Computed values

When ThTeF$_2$ in Pmmn, orthorhombic (gap: HSE06, wavelength: 589, thickness: 500) is calculated with HSE06 (with PBE's spin-orbit coupling added), the calculated excess of the least direct gap over the band gap with spin-orbit coupling is 0.09 eV.